Hydrogen interstitial at the 90-degree C-core basal-plane Shockley partial in hexagonal silicon carbide (SiC) in P6₃mc, #186 (4H polytype, Burgers vector 1/3⟨1-100⟩, line along ⟨11-20⟩, glide plane (0001), core structure: glide set, with the double-period reconstruction, one defect per 12.3 Å of line) was studied in HSE06 on r2SCAN geometries (remark: not checked against measurements), where its most stable charge state (at the core, Fermi level at mid-gap) equals 0.00 e, its most stable charge state (in the bulk, Fermi level at mid-gap) equals 1 e, its transition level above the bulk valence band (+1/0, at the core) equals 1.11 eV, its transition level above the bulk valence band (0/-1, at the core) equals 2.05 eV and its transition level above the bulk valence band (+1/-1, in the bulk) equals 1.77 eV.
Within ωB97M-V//r2SCAN+rVV10, the ligand transfer F* + BCl3 → Cl* + BFCl2, which hands Cl to a top Sc atom (originally bonded to 5 F) on ScF₃(100) surface at its five-coordinated site (surface area of 1.62 nm² per cell) (remark: r2SCAN+rVV10 missed its lab check on barriers; a higher saddle may lie on the way; a lower path may exist) is found to have an activation barrier (from the adsorbed state) of 0.28 eV and an overall barrier (largest rise from any state to a later one, desorption included) of 1.30 eV.
The reaction N-H* + AlMe2(OiPr) → N-AlMe(OiPr)* + CH4 (first ligand exchange) on NH₂/NH-terminated β-Si₃N₄(0001) (6.0 NH₂ nm⁻², 6.0 NH nm⁻²) (A = 1.50 nm² per surface cell) was studied in transition-state theory on HSE06-D3(BJ)//r2SCAN+rVV10 (remark: r2SCAN+rVV10 missed its lab check on barriers), where its log10 of the rate constant of crossing the barrier in s⁻¹ (from the adsorbed state, 100 °C) equals -5.0, its log10 of the rate constant of crossing the barrier in s⁻¹ (from the adsorbed state, 200 °C) equals -1.2, its log10 of the rate constant of crossing the barrier in s⁻¹ (from the adsorbed state, 300 °C) equals 1.3 and its log10 of the rate constant of crossing the barrier in s⁻¹ (from the adsorbed state, 400 °C) equals 3.0.
Within RPBE//r2SCAN+rVV10, the reaction Si2H6(g) + Cl* → SiH3* + SiH3Cl(g) (exchange with a surface group; the two bonds swap partners) at a surface Si atom on Cl-terminated Si(001)-(2×1) (A = 2.36 nm² per surface cell) (remark: not checked against measurements; includes a rearrangement after desorption) is found to have an overall barrier (largest rise from any state to a later one, desorption included) of 3.31 eV.
tetragonal molybdenum disilicide (MoSi₂) in I4/mmm, #139 (C11b phase, pure shear stress on the (010) plane in the [100] direction) was studied in DFT (r2SCAN) (remark: past the first instability in r2SCAN), where its shortest Mo-Si distance (among the unstrained crystal's neighbours, at the highest stress) equals 2.45 Å, its longest Mo-Si distance (among the unstrained crystal's neighbours, at the highest stress) equals 2.97 Å, its shortest Si-Si distance (among the unstrained crystal's neighbours, at the highest stress) equals 2.44 Å and its longest Si-Si distance (among the unstrained crystal's neighbours, at the highest stress) equals 2.97 Å.
The reaction MoF6 → MoF5* + F* (with one of the surface's O pulled off it and onto the Mo in the product's settled form) on amorphous HfO₂ surface with 6.7 F atoms per nm² (1.19 nm² surface unit cell, gas-phase pressure of 10 Pa) was studied in transition-state theory on HSE06-D3(BJ)//r2SCAN+rVV10 (remark: r2SCAN+rVV10 missed its lab check on sticking probabilities; includes a rearrangement of the surface; one patch of a glass that a learned potential made; the product can fall back, so it assumes a further step that takes 1 s; the slab has a lower form), where its log10 of the net rate per site in s⁻¹, ignoring competing reactions (150 °C) equals 4.2, its log10 of the net rate per site in s⁻¹, ignoring competing reactions (250 °C) equals 4.2, its log10 of the net rate per site in s⁻¹, ignoring competing reactions (350 °C) equals 4.2 and its log10 of the net rate per site in s⁻¹, ignoring competing reactions (450 °C) equals 3.9.
AlN (wurtzite, P6_3mc) ((0001) film, equibiaxial strain 0% (tensile positive)) was studied in DFT (PBEsol) (remark: the same calculation in r2SCAN+rVV10 missed its lab check), where its electromechanical coupling kt² equals 7.6 %.
Within DFT (r2SCAN), F on O's site in amorphous InGaZnO4 of low density (5.24 g/cm³) (at an O site originally bonded to Ga at 1.87 Å, In at 2.11 Å, In at 2.15 Å, Fermi level at the conduction band minimum, against ½F2 and ½O2) (remark: a learned potential made the glass; not checked against measurements; one site in one model; in a larger cell the conduction band may take its electrons) is found to have a formation energy (charge -1) of 0.91 eV.
Within DFT (LDA), a stack of MoS2, WS2 and WS2 (bottom to top) in AbA CaC BcB stacking (sites lettered from the bottom, anions in capitals, strained to a common lattice) (remark: not checked against measurements) is found to have a valence band maximum relative to the vacuum above of -5.282 eV and a conduction band minimum relative to the vacuum above of -4.226 eV.
Within hybrid DFT (HSE06), an In atom (bonded to 5 O at 2.05 to 2.18 Å; 2.5 Å from the defect's centre; 5.0 Å into the amorphous In3GaZn2O8 from the interface) at an O vacancy with added F (charge +1; 2.6 Å into the amorphous In3GaZn2O8 from the interface) in a stack of Al₂O₃ on In₃GaZn₂O₈ (both amorphous) (remark: one small model of the interface) is found to have an intrinsic-atomic-orbital (IAO) charge of In (ground state) of 1.12 e.
rock salt AlN with B on 16.7% of the cation sites (stress-free, one quasi-random Al40B8N48 cell) was studied in HSE06 on r2SCAN+rVV10 geometries (remark: not checked against measurements), where its highest filled level relative to the wurtzite phase's (aligned at the anions) equals 0.59 eV and its lowest empty level relative to the wurtzite phase's (aligned at the anions) equals -0.77 eV.
Within optB88-vdW//rev-vdW-DF2, RuO₃(OH) adsorbed on CsCl-type RuSi(110) with Ru/Si termination (remark: the same calculation in rev-vdW-DF2 missed its lab check) is found to have a formation energy (against Ru(s), H2O(g) and H2(g)) of 0.20 eV.
HfCl4 adsorbed on a full inhibitor layer of (dimethylamino)trimethylsilane (bound by SiMe3(NMe2) → SiC5H14N* + ½ H2; 2.0 per nm²) on clean (0001) facet of Co (A = 1.47 nm² per cell) was studied in rev-vdW-DF2//r2SCAN+rVV10 (remark: not checked against measurements; it binds more strongly between the inhibitors), where its molecular adsorption energy (negative if bound) equals -0.55 eV.
One Ne atom in low-k organosilicate glass (SiCOH) with a 2:3 CH3:Si ratio (Si₂₇C₁₈O₄₅H₅₄ supercell) (bottleneck of one cell, d(center–nearest atom) = 1.88 Å in the unperturbed host, guest–host d_min = 2.09 Å for Ne···H) was studied in r2SCAN+rVV10 (remark: not checked against measurements; the glass is a bond-switching model), where its barrier to permeation (highest point of the easiest path through the glass, relative to the free gas) equals 0.20 eV, its barrier to diffusion (highest point of the easiest path through the glass, relative to the lowest site) equals 0.34 eV and its zero-point correction to the barrier to permeation equals 0.02 eV.
C incorporated on the O sublattice in α-quartz silica (charge -1, spin 1/2, about C1 symmetry, nucleus: O with 2 Si at 1.60 to 1.62 Å, 3.49 Å from the atom with the most spin) was studied in PBEsol on HSE06 geometries, where its isotropic ¹⁷O hyperfine coupling a equals -3.74 MHz, its axial ¹⁷O hyperfine coupling b (A∥ = a + 2b) equals -0.73 MHz, its quadrupole coupling eQVzz/h of ¹⁷O equals -5.29 MHz and its net spin on the atom (in its Voronoi cell) equals 0.011 electrons.
gaseous GaMe2(NH3) (name: amminedimethylgallium) was studied in binary-encounter-Bethe (BEB) theory on Hartree-Fock orbitals with an ωB97M-V threshold (remark: not checked against measurements), where its peak total electron-impact ionization cross section equals 13.0 Å² and its electron energy at the peak of the ionization cross section equals 70 eV.